{"compound": "hydroxylated m-ZrO2(-111) slab carrying 4.5 bridging OH per nm²", "system": "reaction O-H* + Ru(tmm)(CO)3 → O-Ru(CO)3(tmm·H)* (Ru(tmm)(CO)3 = tricarbonyl(trimethylenemethane)ruthenium) at a full inhibitor layer of butanethiol (bound by BuSH + OH* → C4H9S* + H2O; 3.0 per nm²), surface cell area 1.33 nm²", "method": "rev-vdW-DF2//r²SCAN+rVV10", "remark": "not checked against measurements; other bonds change too", "ΔE_rxn (separated reactants → adsorbed products) [eV]": 0.17}
{"compound": "amorphous oxide of In and Zn in the atomic ratio 1:2", "system": "In atom (with a share of the trapped electrons; neighbours O at 2.10, 2.30 and 2.33 Å; nearest metal Zn at 2.58 Å; 3.13 Å from the defect) at interstitial H (charge -1; as a hydroxyl; nearest metals Zn at 2.3 Å, Zn at 2.4 Å, Zn at 2.5 Å, In at 2.8 Å and Zn at 3.0 Å)", "method": "r²SCAN ΔSCF", "remark": "not checked against measurements; a learned potential made the glass; metals trap two of the electrons, and in HSE06 such forms are almost never as stable as charge +1; without the cell's charged background, about 0.2 eV higher per unit of positive charge", "indium 3d core-level binding energy minus its mean value in the film without defects [eV]": 0.03}
{"compound": "CaCu5-type LaCu5", "space_group": "P6/mmm", "method": "RPBE", "remark": "not checked against measurements", "electron-phonon coupling strength λ": 0.501, "λtr (∥ a)": 0.504, "transport electron-phonon coupling strength λtr for current along c": 0.564, "ω_log [meV]": 10.7}
{"compound": "Si(100)-2×1 with the dangling bond of every dimer atom saturated by one F", "system": "etch step (*Si)SiF3 + Cl2(g) → *SiCl + SiClF3(g) (Cl2 breaking the last Si-Si back bond; once the site has reacted with 2 F2), cell area 1.18 nm²", "method": "r²SCAN+rVV10", "remark": "not checked against measurements; may include the relief of strain in an etched pit", "ΔE (separated reactants → separated products) [eV]": -3.16}
{"compound": "a-InGaZnO4 (low density, 4.75 g/cc)", "system": "O atom (bonded to 1 In and 2 Ga; 3.90 Å from the defect) at interstitial H (charge -1; as H on metal; nearest metals In at 1.7 Å, Zn at 2.8 Å, Ga at 3.6 Å and Ga at 3.8 Å)", "method": "LAK on r²SCAN geometries", "remark": "such values missed their lab check; a learned potential made the glass; usually not the lowest form at this charge", "¹⁷O C_Q [MHz]": 5.09}
{"compound": "bare CoSi2(111) slab with a Si-Co-Si top trilayer", "system": "reaction MoO2Cl2 → MoO2Cl* + Cl*, surface cell area 1.10 nm²", "method": "optB88-vdW//r²SCAN+rVV10", "remark": "r2SCAN+rVV10 missed its lab check on barriers; a higher saddle may lie on the way; other bonds change too", "ΔETS (vs. separated reactants) [eV]": -2.44}
{"compound": "Hf0.5Zr0.5O2 (polar orthorhombic, Pca2_1) co-doped with Y on 6.25% and Gd on 6.25% of cation sites, with charge-compensating vacancies on 3.12% of the O sublattice", "system": "σ = 0, Hf14Zr14Y2Gd2O62 SQS (one configuration), lowest path found for P reversal of 32 f.u., no constraint on the path", "method": "r²SCAN+rVV10", "remark": "4f levels left out", "V/N_cation at the transition state [Å^3]": 34.12, "calculated band gap (at the transition state) [eV]": 3.78}
{"compound": "AlCl3 on rutile-phase SnO2(110) bearing 4.7 singly coordinated OH and 4.7 bridging OH per nm²", "system": "0.78 intact molecules per nm²", "method": "RPBE-D3//r²SCAN+rVV10", "remark": "not checked against measurements; depends on the slab's thickness; a bond of the surface opens", "E_ads (vs. ½ Al2Cl6) [eV]": -1.20}
{"compound": "amorphous Al2O3 with 7.2 OH per nm²", "system": "reaction [C5HF6O2]* + MoO2Cl2 → Cl* + [C5HF6O2]MoO2Cl at a full inhibitor layer of hexafluoroacetylacetone (enol) (bound by Hhfac + OH* → C5HO2F6* + H2O; 2.7 per nm²), less one molecule per cell,, 1.11 nm² cell", "method": "optB88-vdW//r²SCAN+rVV10", "remark": "not checked against measurements; one patch of a glass that a learned potential made; the slab has a lower form", "ΔE_rxn (separated reactants → separated products) [eV]": 1.36}
{"compound": "CH2CHCCH(a) → CHCHCCH(a) + H(a) on the Al-terminated (001) face of θ-CuAl2", "method": "optB88-vdW//rev-vdW-DF2", "remark": "the same calculation in rev-vdW-DF2 missed its lab check", "activation energy (Ea) relative to the adsorbed reactant state [eV]": 0.94, "saddle-point energy with respect to the gaseous reactant [eV]": -1.77}
{"compound": "otherwise H-covered Ge(001)-2×1", "system": "reaction SiH4(g) → SiH3* + H* (dissociative adsorption) at the two atoms of one dimer (bare Ge and bare Ge), 2.56 nm² cell", "method": "transition-state theory on RPBE//r²SCAN+rVV10", "remark": "r2SCAN+rVV10 missed its lab check on barriers", "log rate (base 10, s⁻¹ per free site) with the gas at 1 Torr as the initial state, at 300 °C": -3.5, "log rate (base 10, s⁻¹ per free site) with the gas at 1 Torr as the initial state, at 400 °C": -2.5, "log rate (base 10, s⁻¹ per free site) with the gas at 1 Torr as the initial state, at 500 °C": -1.7}
{"compound": "SrIrIn2", "space_group": "Cmcm", "system": "relaxed using the r2SCAN functional, a the shortest axis and b the longest", "method": "LAK", "resistivity–mean free path product for transport along a, constant-λ approximation [×10⁻¹⁶ Ω m²]": 13.1, "ρ₀λ product along b (constant mean free path approximation) [×10⁻¹⁶ Ω m²]": 36.1, "c-axis ρ₀λ figure of merit in the constant-mean-free-path approximation [×10⁻¹⁶ Ω m²]": 14.7, "product of bulk resistivity and electron mean free path ρ0λ (constant λ, conductivity averaged over directions) [×10⁻¹⁶ Ω m²]": 17.5}